Computed values

HSE06 ΔSCF on r2SCAN geometries gives Al on Si's site next to P on Si's site in Si2N2O (Cmc21) (charge 0, atom: O with 1 P at 1.52 Å and 1 Al at 1.77 Å, 1.5 Å from the defect) (remark: such values missed their lab check) an O 1s BE shift vs. pristine crystal of 0.38 eV.